Compound  Space group  System  Functional  Remark  Substitutional energy [eV]
Ca4MgAg  P4/mmm  Au substituting for Ag, 1 in 4  HSE06  -  -1.0
D03 Fe3Ga  Fm-3m  Zr substitutional on Fe (next to 8 Fe), 1/24 substitution  SevenNet-l3i5 (machine-learned potential)  -  0.2
HfTi2N3  P4/nmm  O substitutional on N (next to 6 Ti), 1/24 substitution  r²SCAN  -  -1.7
Bi2WO6  P42/mnm  F substituting for O (2-fold site), 1 in 24  PBEsol  -  -0.3
chalcopyrite CuGaS2  I-42d  Se substituting for S, 1 in 16  AM05  doubtful: it includes the strain energy of another functional's geometry  0.4
In6NP2As3  P1  Sn substituting for As (site 1 of 3), 1 in 12  HSE06  doubtful  2.1
famatinite Cu3SbS4  -  Li substitutional on Sb, 1/4 substitution  HSE06  -  1.6
Zr3Zn3N  Fd-3m  Au substitutional on Zn (12-fold site), 1/12 substitution  PBEsol  -  -0.5
Rb2Cu2TiS4  P42/mcm  Sb substituting for Ti, 1 in 4  LDA  doubtful: it includes the strain energy of another functional's geometry  5.8
Ti3Zn3N  Fd-3m  P substitutional on N, 1/4 substitution  r²SCAN  -  2.0
La3Au3Sb4  I-43d  Zn substituting for Au, 1 in 12  SevenNet-0 (machine-learned potential)  -  0.6
TlTe (thallium monotelluride)  C2/c  Bi substitutional on Tl, 1/16 substitution  MS-PBEl  doubtful: it includes the strain energy of another functional's geometry  0.4
TaNb2W5  I4/mmm  Mo substituting for Ta, 1 in 4  HSE06  -  0.0
Sc4AsSbBi2  P2/m  Sn substitutional on Sb, 1/4 substitution  HSE06  doubtful: it includes the strain energy of another functional's geometry  1.3
WMo3S2Te6  P3m1  Bi substitutional on Te (site 5 of 6), 1/18 substitution  rev-vdW-DF2  -  1.0
M'-yttrium orthotantalate  -  Sr substitutional on Y, 1/4 substitution  N12  doubtful: it includes the strain energy of another functional's geometry  4.5
LuCuAs2  P4/nmm  Au substituting for Cu, 1 in 8  PBEsol  -  0.5
Cu3AsS4  P-43m  Li substitutional on As, 1/8 substitution  MACE-MPA-0 (machine-learned potential)  -  -1.2
CaSb  P-62m  Si substituting for Sb (site 2 of 2), 1 in 18  optB86b-vdW  doubtful: it includes the strain energy of another functional's geometry  1.5
Ba2BiSbO6  C2/m  Ge substituting for Bi, 1 in 4  r²SCAN+rVV10  -  0.8
δ-hafnium(III) nitride  -  Zn substitutional on Hf, 1/16 substitution  MACE-MPA-0 (machine-learned potential)  -  3.4
Ga2Te5 (digallium pentatelluride)  I4/m  Ti substitutional on Te (4-fold site), 1/40 substitution  PBEsol  -  0.4
MgCd2Zn3Se6  Cm  Sb substitutional on Cd (site 2 of 2), 1/6 substitution  HSE06  doubtful: a missing or small moment may come from starting with too little spin, or none  3.2
Zr2Ni2GeSb  Fdd2  Hf substitutional on Zr, 1/8 substitution  AM05  doubtful: it includes the strain energy of another functional's geometry  0.2
GaBAs2  P3m1  Zn substituting for Ga, 1 in 9  PET-MAD-S 1.6 (machine-learned potential)  -  0.5
LaRuSbO6  P312  Cr substituting for Ru, 1 in 6  r²SCAN+rVV10  -  -3.7
Y3NiAl3  P-1  Cu substitutional on Ni, 1/4 substitution  MACE-MPA-0 (machine-learned potential)  -  0.5
LaCuHf2N4  Cmcm  Y substituting for La, 1 in 6  PBEsol  -  0.0
D019 Mg3Y  -  Al substitutional on Mg, 1/18 substitution  PBEsol  -  -0.5
palmierite-type Ba3Nb2O8  -  Ge substitutional on Nb, 1/4 substitution  HSE06  doubtful: it includes the strain energy of another functional's geometry  6.5
PtSTe  Pm  Se substitutional on S (site 3 of 4), 1/16 substitution  r²SCAN+D3(BJ)  -  0.0
C40 chromium disilicide  -  Au substitutional on Si, 1/18 substitution  SevenNet-l3i5 (machine-learned potential)  -  2.0